Calculated properties

formula, system, functional, remark, min. harmonic freq. in the band [cm^-1], highest harmonic normal-mode frequency within the band [cm^-1], harmonic wavenumber for polarization perpendicular to the surface [cm^-1], harmonic wavenumber for an electric field parallel to the surface [cm^-1]
"hydroxylated α-cristobalite SiO2(101) (single silanols, 4.9 OH/nm²)", "band of the Si-O stretch of OH bonded to Si (mixed with the bend of OH bonded to Si; motion of the slab's own bonds; 6 modes per cell) at the reacting site before the step O-H* + HfCp2Me2 → O-Hf(C5H5)2Me* + CH4, computational cell 1.6 nm² in area", r²SCAN+rVV10, such values missed their lab check in r2SCAN+rVV10, 890, 957, 924, 911